DFT results

| Compound | Space group | Functional | Eg,dir − Eg (HSE06+SOC) [eV] | HSE06 energy gap without minus with spin-orbit interaction [eV] |
|---|---|---|---|---|
| cubic perovskite lead hafnate | - | HSE06 with spin-orbit coupling | 0.00 | 0.38 |
| rhombohedral Na4BaBi2 | R-3m | HSE06 with spin-orbit coupling | 0.00 | 0.55 |
| trigonal CuSi2P3 | P3_1 | HSE06 with spin-orbit coupling | 0.34 | 0.00 |
| tetragonal RaBaPbTeO6 | I-4 | HSE06 with spin-orbit coupling | 1.18 | 0.18 |